Simulation summary

Calculations on Ti_V in TaNb2VN4 (space group P-6m2) (1 out of 4) with DFT-PBEsol yield an energy of substitution of -0.89 eV.
With DFT-HSE06, we obtain for B_Ge in chalcopyrite ZnGeAs2 (1 out of 8) (remark: doubtful: it includes the strain energy of another functional's geometry) an energy of substitution of 1.49 eV.